Computed values

## orthorhombic VCr5Ir6 (space group Immm)
r²SCAN results
nearest neighbours (V–Ir): 2.59 Å
nearest neighbours (Cr–Ir): 2.62 Å